First-principles data

Q: What does PBEsol on r²SCAN+rVV10 geometries give for an isolated slab with 6 metal-atom layers built from bulk P21/c Hf$_{0.5}$Zr$_{0.5}$O$_{2}$ in the (100) orientation (alternating Hf and Zr planes, 1 O replaced by NH per 27 Å² cell on each surface) (remark: not checked against measurements)?
A: The surface energy γ (mean of both faces, relative to the crystal and free NH3 and H2O at 0 K) is 2.3 J/m2, the energy measured from bulk monoclinic (P21/c) and reservoirs of free NH$_{3}$ and H$_{2}$O at 0 K is 650.1 meV per cation and the surface functionalization energy per O replaced by NH (from the bare film, reactant NH$_{3}$, byproduct H$_{2}$O, negative if downhill) is 0.994 eV.

Task: estimate the PBEsol on r²SCAN+rVV10 geometries result for a freestanding (101)-oriented ZrO$_{2}$ thin film 8 cation layers thick, cut from the ferroelectric orthorhombic Pca2_1 phase (polar c axis, 37 Å² surface cell with 3 H$_{2}$O adsorbed per face and 1 H⁺ moved from the P+ face to the P− face) (remark: not checked against measurements).
Answer: surface energy γ (mean of both faces, relative to the crystal and free H2O at 0 K) -0.2 J/m2, formation energy relative to monoclinic P21/c bulk and gas-phase H$_{2}$O at 0 K -1.9 meV per cation, E(parent bulk) − E(monoclinic P21/c bulk) 52.3 meV per cation and reaction energy ΔE$_{rxn}$ for H$_{2}$O uptake (per cell, bare-film reference, negative if downhill) -9.124 eV

Task: estimate the LDA on r²SCAN+rVV10 geometries result for a T-phase (P42/nmc) HfO$_{2}$ (001) film with 6 layers of metal ions and vacuum on both sides (orientation referred to a 3.6 Å × 3.6 Å × 5.2 Å cell, in-plane strain ε$_{xx}$ = ε$_{yy}$ = -1.5%, uncovered faces) (remark: not checked against measurements).
Answer: surface energy γ (mean of both faces, relative to the equally strained crystal) 1.7 J/m2, total energy referenced to the zero-strain bulk monoclinic phase (space group P21/c) 560.7 meV per cation, relative energy of the identically strained bulk counterpart (unstrained monoclinic P21/c bulk taken as zero) 115.8 meV per cation and unsigned vacuum potential jump ΔV$_{vac}$ between opposite faces 0.00 eV

Task: estimate the r²SCAN+rVV10//rev-vdW-DF2 result for the (111) surface of Ni2Si in Pnma (outer planes as cut: Ni/Ni/Ni/Ni at depths of 0.0/0.1/0.3/0.4 Å, axes: 5.0 × 3.7 × 7.0 Å) (remark: not checked against measurements).
Answer: surface energy γ (at mid-range chemical potentials) 2.8 J/m2

Q: What does rev-vdW-DF2 give for the Pt$_{2}$Si(211) surface in I4/mmm, tetragonal (outer planes as cut: Pt/Pt/Si/Pt at depths of 0.0/0.8/1.3/1.7 Å, axes: 4.0 × 4.0 × 6.0 Å) (remark: not checked against measurements)?
A: The surface energy γ (at mid-range chemical potentials) is 2.0 J/m2, the surface energy γ (Si-poor limit) is 1.8 J/m2 and the surface energy γ (Si-rich limit) is 2.2 J/m2.

Task: estimate the LDA on rescaled PBEsol geometries result for the CoSi$_{2}$(110) surface (CaF₂ structure, non-reconstructed, cut off-axis from (111), complete Si–Co–Si sandwich atop each terrace, step-edge termination of minimum PBEsol energy midway between the Si-rich and Co-rich limits, fewest neighbors on Co (6), no excess of either element) (remark: not checked against measurements).
Answer: surface energy γ 2.1 J/m2

Task: estimate the PBEsol on r²SCAN+rVV10 geometries result for a free-standing (101) film of 6 cation layers cut from rutile (P42/mnm) TiO2 (2×1 cell, with 1 × (O replaced by 2 F) on each face per 50 Å² cell) (remark: not checked against measurements).
Answer: surface energy γ (mean of both faces, relative to the crystal and free HF and H2O at 0 K) 0.5 J/m2, energy of the exchange reaction between the bare film and HF, evolving H$_{2}$O, per O replaced by 2 F (negative if exothermic) -1.907 eV and unsigned vacuum potential jump ΔV$_{vac}$ between opposite faces 0.01 eV

Q: What does optB88-vdW//rev-vdW-DF2 give for the (001) surface of PtSi in Pnma (outer planes as cut: Si/Pt/Pt/Si at depths of 0.0/0.7/1.3/2.0 Å, axes: 5.7 × 3.6 × 6.0 Å) (remark: not checked against measurements)?
A: The surface energy γ is 1.5 J/m2.

Q: What does r²SCAN on r²SCAN+rVV10 geometries give for an isolated slab of 7 cation layers cleaved from bulk rutile SnO$_{2}$ (P42/mnm) along the (101) plane (no adsorbates) (remark: not checked against measurements)?
A: The surface energy γ (mean of both faces) is 1.7 J/m2, the energy relative to bulk rutile (P42/mnm) is 417.6 meV per cation and the unsigned vacuum potential jump ΔV$_{vac}$ between opposite faces is 0.00 eV.

Q: What does optB88-vdW//rev-vdW-DF2 give for the (310) surface of CuAl in C2/m (outer planes as cut: Al/Cu/Al/Cu at depths of 0.0/0.3/0.7/0.9 Å, axes: 12.1 × 4.1 × 6.9 Å) (remark: not checked against measurements)?
A: The surface energy γ (at mid-range chemical potentials) is 1.5 J/m2.